transition-state theory on r2SCAN+rVV10 predicts that the reaction Si3H8(g) → Si2H5* + SiH3* (dissociative adsorption) at the two atoms of one dimer (bare Ge and bare Ge) on otherwise Cl-saturated Ge(001)(2×1) (cell cross-section 2.56 nm² parallel to the surface) (remark: this method missed its lab check on barriers; one fragment hasn't reached its own site) has a base-10 logarithm of the rate constant (s⁻¹) at 300 °C, with the adsorbed state as the initial state of 7.6, a base-10 logarithm of the rate constant (s⁻¹) at 400 °C, with the adsorbed state as the initial state of 8.2 and a base-10 logarithm of the rate constant (s⁻¹) at 500 °C, with the adsorbed state as the initial state of 8.7.
transition-state theory on HSE06-D3(BJ)//r2SCAN+rVV10 with a ωB97M-V cluster correction gives the etch step (*O)2SiF2 + CF3(g) → (*O)SiF2(CF3) + *O• (CF3• breaking the Si-O back bond, from the Si side) on non-crystalline SiO2 bearing 4.1 fluorine atoms per nm² (Si–F = 1.56/1.58 Å and Si–O = 1.60/1.61 Å for one Si of the site before scission of its 1.61 Å bond, 1.45 nm² supercell) (remark: r2SCAN+rVV10 missed its lab check on barriers; a lower path may exist; one patch of a glass that a learned potential made; one site of one small amorphous model; semilocal DFT tends to lower or remove radicals' barriers; the surface is metastable, as it has a lower form) a log10 of the forward rate constant (s⁻¹) at 25 °C, starting from the adsorbed reactant of -36.0 and a log10 of the forward rate constant (s⁻¹) at 250 °C, starting from the adsorbed reactant of -15.4.
transition-state theory on r2SCAN+rVV10 predicts that the ligand transfer F* + AlCl(CH3)2 → Cl* + AlF(CH3)2, which hands Cl to the added Al atom (originally bonded to 5 F) on defective α-AlF3(01-12) surface with one AlF3 added as an ad-unit (simulation cell with a 1.92 nm² cross-section parallel to the surface) (remark: this method missed its lab check on barriers; a higher saddle may lie on the way; a more strongly bound state lies off this path; the barrier may be largely the molecule's release from another site; the products lie above the transition state) has a base-10 logarithm of the forward rate constant in s⁻¹ at 150 °C, with the adsorbed state as the initial state of -8.1, a base-10 logarithm of the forward rate constant in s⁻¹ at 250 °C, with the adsorbed state as the initial state of -3.9 and a base-10 logarithm of the forward rate constant in s⁻¹ at 350 °C, with the adsorbed state as the initial state of -1.0.
transition-state theory on HSE06-D3(BJ)//r2SCAN+rVV10 predicts that the reaction O-TiCl3* + H2O → O-TiCl2(OH)* + HCl (co-reactant's ligand exchange; following O-H* + TiCl4 → O-TiCl3* + HCl; the grafted Ti is bonded to two O and one OH of the surface) on amorphous Ta2O5 with 4.7 OH per nm² (1.27 nm² cell) (remark: r2SCAN+rVV10 missed its lab check on barriers; a higher saddle may lie on the way; one patch of a glass that a learned potential made; the barrier may be largely the molecule's release from another site; the products lie above the transition state) has a log_10 k(400 °C) for barrier crossing by the adsorbed reactant (k in s⁻¹) of 5.3.
transition-state theory on r2SCAN+rVV10 predicts that the reaction H* + H* → H2(g) (recombinative desorption) at two top atoms that face each other across a trough (Ga-H and As-H) on otherwise clean GaAs(110) surface (cell cross-section 1.35 nm² parallel to the surface) (remark: this method missed its lab check on barriers) has a log10 of the rate constant in s⁻¹ at 400 °C of 8.5, a log10 of the rate constant in s⁻¹ at 550 °C of 9.3 and a log10 of the rate constant in s⁻¹ at 700 °C of 9.9.
transition-state theory on rev-vdW-DF2//r2SCAN+rVV10 predicts that the reaction O-ZnMe* + H2O → O-Zn(OH)* + CH4 (co-reactant's ligand exchange; following O-H* + ZnMe2 → O-ZnMe* + CH4; the grafted Zn is bonded to one O and one OH of the surface) on hydroxylated (111) surface of bixbyite-type In2O3, bearing 3.4 bridging OH groups per square nanometre (cell cross-section 1.78 nm² parallel to the surface) (remark: r2SCAN+rVV10 missed its lab check on barriers) has a base-10 logarithm of the rate constant (s⁻¹) at 400 °C, with the adsorbed state as the initial state of 2.7.
transition-state theory on rev-vdW-DF2//r2SCAN+rVV10 predicts that the reaction GaMe3 → GaMe2* + Me* (dissociative adsorption) on clean Ta(110) (cell cross-section 1.23 nm² parallel to the surface) (remark: r2SCAN+rVV10 missed its lab check on barriers) has a base-10 logarithm of the rate constant (s⁻¹) at 100 °C, with the adsorbed state as the initial state of 11.6, a base-10 logarithm of the rate constant (s⁻¹) at 200 °C, with the adsorbed state as the initial state of 11.8, a base-10 logarithm of the rate constant (s⁻¹) at 300 °C, with the adsorbed state as the initial state of 12.0 and a base-10 logarithm of the rate constant (s⁻¹) at 400 °C, with the adsorbed state as the initial state of 12.1.
transition-state theory on HSE06-D3(BJ)//r2SCAN+rVV10 gives the etch step (*Si)GeCl3 + Cl(g) → *Si• + GeCl4(g) (Cl• breaking the last Ge-Si back bond, from the Ge side; once the site has reacted with 2 Cl2) on Si0.5Ge0.5(100)-(2×1) surface, each dimer atom capped by one Cl (four-coordinate germanium site, initial bond distances 2.17, 2.17 and 2.17 Å to chlorine and 2.52 Å to silicon, 1.22 nm² cell) (remark: this method missed its lab check on barriers; includes the strain of a crowded layer; one random arrangement of the alloy; semilocal DFT tends to lower or remove radicals' barriers) a base-10 logarithm of the forward rate constant in s⁻¹ at 25 °C, with the adsorbed state as the initial state of 4.5, a base-10 logarithm of the forward rate constant in s⁻¹ at 250 °C, with the adsorbed state as the initial state of 7.8 and a base-10 logarithm of the forward rate constant in s⁻¹ at 600 °C, with the adsorbed state as the initial state of 9.6.
transition-state theory on r2SCAN+rVV10 gives the reaction OH* + phenol → OPh* + H2O (surface group's replacement) on hydroxylated anatase TiO2(001), OH_t density = 4.7 nm⁻² (t = terminal) (cell cross-section 1.28 nm² parallel to the surface) (remark: not checked against measurements; the products lie above the transition state) a base-10 logarithm of the rate constant (s⁻¹) at 400 °C, with the adsorbed state as the initial state of 9.4.
transition-state theory on RPBE//r2SCAN+rVV10 gives the reaction NH3 → NH2* + H* (dissociative adsorption) on clean Al(111) (cell cross-section 1.10 nm² parallel to the surface) (remark: r2SCAN+rVV10 missed its lab check on barriers) a base-10 logarithm of the rate constant (s⁻¹) at 300 °C, with the adsorbed state as the initial state of 2.5 and a base-10 logarithm of the rate constant (s⁻¹) at 400 °C, with the adsorbed state as the initial state of 4.1.
transition-state theory on r2SCAN+rVV10 predicts that the reaction O2 → O* + O* (dissociative adsorption) on clean Cu(111) (cell cross-section 0.88 nm² parallel to the surface) (remark: this method missed its lab check on barriers) has a base-10 logarithm of the rate constant (s⁻¹) at 100 °C, with the adsorbed state as the initial state of 11.8.
transition-state theory on RPBE//r2SCAN+rVV10 gives the reaction O-AlMeCl* + H2O → O-AlCl(OH)* + CH4 (co-reactant's ligand exchange; following O-H* + AlMe2Cl → O-AlMeCl* + CH4; the grafted Al is bonded to two O and one OH of the surface) on hydroxylated m-HfO2(001) with 7.6 bridging OH per nm² (calculated in a cell of 1.06 square nanometers) (remark: r2SCAN+rVV10 missed its lab check on barriers; the barrier may be largely the molecule's release from another site) a log_10 k(400 °C) for barrier crossing by the adsorbed reactant (k in s⁻¹) of 5.9.
transition-state theory on rev-vdW-DF2//r2SCAN+rVV10 gives the reaction Al(CH3)2* + H* → AlCH3* + CH4(g) (elimination from an adsorbed fragment; the group's CH3 leaves with the other site's H) at two bonded surface atoms (Ga-H and N-Al(CH3)2) on otherwise clean GaN(10-10) surface (cell cross-section 1.32 nm² parallel to the surface) (remark: not checked against measurements; the surface rearranged as it relaxed) a log10 of the rate constant in s⁻¹ from the start of the path at 700 °C of 4.0, a log10 of the rate constant in s⁻¹ from the start of the path at 900 °C of 5.7 and a log10 of the rate constant in s⁻¹ from the start of the path at 1100 °C of 6.9.